Simulation summary

When YAlN₂ (space group C2/m) is calculated with DFT-PBEsol, the density is 5.144 g/cm³, the mean distance to the nearest neighbour is 2.154 Å, the lattice constant a is 10.54 Å, the lattice constant b is 3.176 Å, the lattice constant c is 5.626 Å and the β of the conventional cell is 99.35 °.

We ran hybrid DFT (HSE06) on CuAlSSe (space group Pc) (P1 ordering, 50% unlike pairs) and found that its density is 4.141 g/cm³, its mean distance to the nearest neighbour is 2.311 Å, its lattice constant a is 6.622 Å, its lattice constant b is 7.770 Å, its lattice constant c is 6.620 Å and its β of the conventional cell is 108.3 °.

When Ir₇Ge (space group Fm3̄m) is calculated with DFT (r2SCAN), the density is 20.69 g/cm³, the mean distance to the nearest neighbour is 2.720 Å, the lattice constant a is 7.693 Å and the mean distance from the Ir site to its 12 nearest neighbours is 2.720 Å.

When C₁₈H₁₂BrN₃O₃ (space group P1̄) is calculated with HSE06+D3, the density is 1.715 g/cm³, the mean distance to the nearest neighbour is 1.200 Å, the lattice constant a is 5.682 Å, the lattice constant b is 7.663 Å, the lattice constant c is 18.10 Å and the mean distance from the Br site to its first shell of neighbours is 1.895 Å.

When Nb₇C₂N₅ (space group Immm) (Immm ordering, 29% unlike pairs) is calculated with DFT (r2SCAN), the density is 8.091 g/cm³, the mean distance to the nearest neighbour is 2.189 Å, the lattice constant a is 3.157 Å, the lattice constant b is 4.423 Å and the lattice constant c is 21.88 Å.

We ran DFT (r2SCAN) on ZrNbCu₂Sn₄ (space group Cm) and found that its density is 8.435 g/cm³, its mean distance to the nearest neighbour is 2.765 Å, its lattice constant a is 17.36 Å, its lattice constant b is 5.786 Å, its lattice constant c is 9.241 Å and its β of the conventional cell is 90.11 °.

When Ba₅Si (space group P4/mmm) is calculated with DFT (r2SCAN), the density is 3.705 g/cm³, the mean distance to the nearest neighbour is 3.814 Å, the lattice constant a is 4.189 Å, the lattice constant c is 18.26 Å and the mean distance from the Si site to its 8 nearest neighbours is 3.439 Å.

When SrPbF6 (space group R-3) is calculated with DFT-PBEsol, the density is 4.082 g/cm³, the mean distance to the nearest neighbour is 2.122 Å, the lattice constant a is 6.090 Å, the lattice constant c is 15.54 Å and the mean distance from the Pb site to its 6 nearest neighbours is 2.083 Å.

We ran hybrid DFT (HSE06) on BaMnSb2O8 (space group C2/m) and found that its density is 5.065 g/cm³, its mean distance to the nearest neighbour is 1.939 Å, its lattice constant a is 8.454 Å, its lattice constant b is 5.579 Å, its lattice constant c is 7.850 Å and its β of the conventional cell is 93.13 °.

We ran DFT-PBEsol on Mn₄Ru₈SbAs₃ (space group Pm3̄m) (-1.5% [001] uniaxial strain) and found that its density is 10.56 g/cm³, its mean distance to the nearest neighbour is 2.570 Å, its shortest distance from Ru to its first shell of neighbours is 2.539 Å, its longest distance from Ru to its first shell of neighbours is 3.094 Å and its mean transverse strain is 0.523 %.

We ran hybrid DFT (HSE06) on BiSbTe₂O₇ (space group C2/c) and found that its density is 6.116 g/cm³, its mean distance to the nearest neighbour is 1.958 Å, its lattice constant a is 13.32 Å, its lattice constant b is 7.902 Å, its lattice constant c is 8.052 Å and its β of the conventional cell is 116.5 °.

When Eu₂CuAu₃Sn₄ (space group C222) is calculated with DFT-PBEsol, the density is 10.24 g/cm³, the mean distance to the nearest neighbour is 2.804 Å, the lattice constant a is 6.460 Å, the lattice constant b is 11.12 Å, the lattice constant c is 6.472 Å and the mean distance from the Sn site to its 5 nearest neighbours is 2.698 Å.